Calculated properties

Co at the [1-10] Σ19 (331) symmetric tilt GB in fcc Cu, solute in place of Cu, solute density per area 3.59 nm⁻² / LDA + Landauer transport (remark: the same calculation in r2SCAN missed its lab check on pure metals' clean boundaries; the solute hardly binds there; the solute's site lies off the boundary plane; what a magnetic solute adds depends strongly on the functional; may not be converged) / change in specific resistance relative to the clean grain boundary 0.154 fΩ m² / RA 0.400 fΩ m² / average electron reflection coefficient 31.7 % / Landauer conductance divided by cross-sectional area 0.7914 ×10¹⁵ S/m²
gaseous VH(NHMe)3⁻, triplet, anion of: hydridotris(methylamido)vanadium / ωB97X-D3(BJ) / largest ∠N–V–N 123 deg
B-O bond breaking by aqueous HF etchant in a B(OH)2-OSi(OH)3 cluster model of BSG (borosilicate glass), extra explicit waters: 2, etchant: 1 M, mechanism: associative / LC-ωPBE-D3(BJ)/SMD//B3LYP-D4 (remark: this method missed its lab check; in ωB97M-V/SMD it lies below a neighboring minimum, so is no barrier from that side) / TS2 free energy referenced to the free reactants (H-transfer step, T = 25 °C) 33.6 kJ/mol
α-cristobalite SiO2(101) with 4.9 single silanols per nm², band of the antisymmetric deformation of CH3 bonded to O (2 modes per cell) at the reacting site after the step O-HfCl3* + MeOH → O-HfCl2(OMe)* + HCl (earlier: HfCl4 binds at O-H and loses Cl as HCl), 1.6 nm² cell / r²SCAN+rVV10 (remark: not checked against measurements; the product may have lower forms) / per-cell infrared absorption intensity for light polarized normal to the surface 5.5 km/mol
Nb2N in P-31m, vacancy-mediated migration of Ga, Nb-site substitutional–vacancy pair, vacancy also on the Nb site / DFT (r2SCAN) (remark: not checked against measurements; activation energies built on it missed their lab check) / in-plane migration barrier, (001) plane 3.20 eV / Em (3D), upper bound 3.64 eV / maximum saddle-point energy of the dopant-moving jumps, with the lowest dopant–vacancy pair as zero 0.54 eV
Al/H co-substituted polar orthorhombic ZrO2, Al at 6.25% of the cation sublattice and H at 3.12% of the anion sublattice, fully relaxed at zero stress, one Zr30Al2O62H2 special quasirandom structure, uniform switching path that exchanges the polar and spacer layers / r²SCAN+rVV10 (remark: not checked against measurements) / energy barrier for polarization reversal 40.3 meV per formula unit / total energy change on polarization reversal with the dopant configuration frozen 32.6 meV per formula unit / half the switched polarization along c 45.8 μC/cm²
the sublimation Zn2(C7H21N2SSi2)2(Me)2(s) → Zn2(C7H21N2SSi2)2(Me)2(g) (C7H21N2SSi2 has SMILES C[S+]([N-][Si](C)(C)C)[N-][Si](C)(C)C), molecular crystal, space group P21/c, 4 formula units per primitive cell / PBE0-D4//rev-vdW-DF2 (remark: the same calculation in rev-vdW-DF2 missed its lab check on differences between like compounds) / static sublimation energy without vibrational contributions 123.1 kJ/mol / estimated sublimation enthalpy ΔH_sub at 298 K (static ΔE_sub − 2RT) 118.2 kJ/mol / D4 contribution to ΔE_sub (static) 143.8 kJ/mol
SiO2 on 4H-SiC(11-20), C atom (bonded to 4 Si at 1.88 Å; 3.1 Å from the defect's centre; 3.7 Å into the 4H-SiC from the interface) at a C vacancy (charge 0; 6.9 Å into the 4H-SiC from the interface) in a stack / HSE06 ΔSCF (remark: atoms' shifts narrowly missed their lab check; one small model of the interface) / defect-induced shift in the C 1s binding energy of the same atom -0.14 eV
HNMe2 adsorbed on GaN(10-10), with one OH on each top Ga and one H on each top N, coverage 1.01 per nm², intact / HSE06-D3//r²SCAN+rVV10 (remark: not checked against measurements) / electronic adsorption energy ΔE_ads, exothermic negative -0.70 eV
amorphous In-Ga-Zn-O (In:Ga:Zn = 2:1:1), O atom (neighbours Ga at 1.81 Å (which has 4 O), In at 2.08 Å (6 O)), pristine, quenched model 8, 1 eV broadening, energies calibrated against the measured ZnO peak / r²SCAN with half a core hole (remark: not checked against measurements; a learned potential made the glass) / σ_peak (O K-edge absorption, 1st of 3 peaks) 1.03 Mb / peak absorption cross section at the oxygen K edge (2nd peak out of 3) 0.96 Mb / maximum cross-section of the 3rd of 3 peaks in the O K-edge absorption spectrum 0.52 Mb
interstitial hydrogen in amorphous indium antimony oxide (In:Sb = 5:1), site-averaged / DFT (r2SCAN) (remark: a learned potential made the glass; not checked against measurements; leaves out levels buried in the valence band, so may be too shallow; some of its traps are shallow in r2SCAN, and may ionise in a larger cell) / occupied single-particle defect level vs. conduction band minimum, q = -1, hydroxyl adjacent to two trapped electrons -0.16 eV
surface reaction TaI5_ad → TaI4_ad + I_ad on Si-terminated TaSi2(10-12) in the presence of 7.9 coadsorbed Cl per nm², in-plane cell area 1.53 nm² / rev-vdW-DF2 (remark: this method missed its lab check on clean surfaces' barriers; the surface itself rearranges; counts from the reactant's rearranged layer; the top may be too high, as its layer is in a higher form than the reactant's; may include a further rebuilding of the surface; the clean surface was searched harder than the layer; only an estimate, as no saddle converged; it binds differently on the clean surface; the clean surface's value is doubtful) / change in transition-state energy from the clean surface, with both energies relative to the gas 2.94 eV
loss of H⁺ from [Sc(C2HO4)(H2O)5]²⁺ to form [Sc(C2O4)(H2O)5]⁺ in aqueous solution, ligand, in any protonation state: oxalate / ωB97M-V/SMD//B3LYP-D4 with 12 explicit outer waters plus a DLPNO-CCSD(T) correction found without them (remark: the same calculation in ωB97M-V/SMD missed its lab check; the method's mean absolute error on like measurements is 1.9 log units) / ionisation constant pKa at 25 °C -2.6
Si0.5Ge0.5(100)-2×1 with one H saturating the dangling bond of each dimer atom, etch step (*Ge)2(*SiH)Ge• + SF6(g) → (*Ge)2(*SiH)GeF + SF5(g) (the dangling bond taking F from SF6), simulation cell of 1.22 nm² / r²SCAN+rVV10 (remark: not checked against measurements; one random arrangement of the alloy) / adsorption energy E_ads before reaction (negative = exothermic) -0.24 eV / relative energy of the separated products (separated reactants = 0) -0.57 eV / reaction energy from separated reactants to adsorbed products -0.94 eV / E_des of the gaseous product 0.37 eV
Sb5 cluster on Ag(111), minimum-energy surface-parallel geometry / r²SCAN+rVV10 / shortest Sb-Sb distance in the cluster 2.88 Å / minimum distance to surface Ag atoms 2.81 Å / qB(cluster) 0.19 e / Hirshfeld-partitioned net spin moment on the supported cluster 0.0 μB / cluster–support adhesion energy, E_adh (gas-phase cluster fixed in the adsorbed geometry as reference, positive for binding) 6.79 eV
CH3N* → CH2N* + H* on the Al-terminated Ni2Al3(10-11) surface / rev-vdW-DF2 (remark: this method missed its lab check) / intrinsic activation energy of the surface step, from the adsorbed reactant 0.80 eV
Si2N2O in Cmc21, O_N center, net magnetization 0 μB (q = -1), 1 μB (q = -2), metastable geometry for q = -1 / hybrid DFT (HSE06) (remark: one charge is never the lowest (negative U); from an extrapolated curve; such barriers missed their lab check, and real ones can be far lower) / Marcus barrier for conduction-band electron capture by the -1 charge state 0.20 eV / Eb (Marcus), hole capture, q = -2 2.06 eV
first intermediate species in the mechanism by which HF2⁻ splits the Ge–O linkage of Ge(OGeH3)(OH)2–OGeH3 (a molecular cluster model of GeO2) in water, 3 further explicit waters, etchant at 1 mol/L, associative path; at this point: adduct / ωB97M-V/SMD//B3LYP-D4 / Ge-O Wiberg bond order (bond to the leaving group) 0.54 / IAO atomic charge at the Ge centre 1.74 e / leaving-oxygen IAO charge -0.87 e / new-bond Ge–F Wiberg index 0.46
a-InGaO (In:Ga = 2:1), O atom (bonded to 3 In and 1 Ga; 3.74 Å from the defect) at an O vacancy (charge +2; the missing O was bonded to 1 In and 2 Ga; nearest metals Ga at 2.6 Å, In at 2.7 Å, In at 2.9 Å, Ga at 2.9 Å and Ga at 3.5 Å) / HSE06 on r²SCAN geometries (remark: such values missed their lab check; a learned potential made the glass; includes a lasting rearrangement of the glass) / electric quadrupole coupling constant C_Q of the O-17 nucleus 2.08 MHz
clean titanium (0001) surface, ordered monolayer of the carboxylic acid C5H10O2 (R-COOH → RCOO* + ½ H2, R = butyl), Γ = 4.49 molecules nm⁻², 1/cell / rev-vdW-DF2 (remark: not checked against measurements; r2SCAN+rVV10's magnetism here may be an artefact) / work function of the bare surface 4.59 eV
amorphous In-Ga-Zn-O (In:Ga:Zn = 2:1:2), O atom (bonded to 3 In and 1 Zn; 3.76 Å from the defect) at interstitial H (charge -1; as a hydroxyl; nearest metals In at 2.6 Å, In at 2.7 Å, Ga at 2.7 Å, In at 2.8 Å and In at 3.0 Å) / DFT (r2SCAN) (remark: not checked against measurements; a learned potential made the glass; it may ionize in a larger cell; metals trap two of the electrons, and in HSE06 such forms are almost never as stable as charge +1; includes a lasting rearrangement of the glass; without the cell's charged background, about 0.2 eV higher per unit of positive charge; with the core hole its sign may differ) / initial-state contribution to the O 1s binding energy shift from the average over O atoms in the defect-free film -0.03 eV / O 1s binding energy shift in the initial-state approximation, relative to the same atom without the defect 0.12 eV
wurtzite AlN in P63mc, Ni_Al center, charge +1, spin 1, about C3v symmetry, nucleus: N with 4 Al at 1.89 to 1.90 Å, 4.76 Å from the atom with the most spin, mean of 3 alike / hybrid DFT (HSE06) (remark: may be spin-contaminated) / smallest-magnitude principal value of the ¹⁴N hyperfine tensor 0.37 MHz / intermediate-magnitude principal value of the ¹⁴N hyperfine tensor 0.38 MHz / largest-magnitude principal value of the ¹⁴N hyperfine tensor -1.52 MHz / core contribution to A_iso(¹⁴N) 0.66 MHz
TaC in Fm-3m, In interstitial migration / DFT (r2SCAN) (remark: not checked against measurements) / migration barrier in all three dimensions 3.22 eV / solution energy at the highest saddle point, relative to bulk In 16.13 eV / E_int − E_min, with E_int for the true interstitial and E_min for the lowest-energy form, on a host site 1.66 eV / direct interstitial hopping barrier (no intermediate substitutional configuration) 1.56 eV
reaction SiI3OCH(CH2N(CH3)2)(CH3)* → SiI2OCH(CH2N(CH3)2)(CH3)* + I* on Ni/Si-terminated NiSi(010) (axes b < a < c) / RPBE//rev-vdW-DF2 (remark: the surface itself rearranges; it probably has a faster way to split; may include a sideways shift of the top layer, which this method favours) / intrinsic activation energy of the surface step, from the adsorbed reactant 0.73 eV